r2SCAN meta-GGA gives CoFe3Ni4 (P4/mmm) (+1.5% shear strain between [100] and [001]) a density of states within about 0.2 eV of the Fermi energy of 0.597 states/eV per atom, a spin polarisation near the Fermi level of -59.31 % and a maximum atom-resolved spin moment of 3.026 Bohr magnetons. r2SCAN meta-GGA gives Bi3SbV4O16 (P2) (-1.6% (100) biaxial strain) a V/N of 13.0 Å3/atom.